Calculated properties

r2SCAN gives Ca4TeSe3 [Pm-3m] (remark: doubtful: it includes the strain energy of another functional's geometry) an energy of mixing from CaSe and CaTe in the Fm-3m structure of 38.56 meV/atom.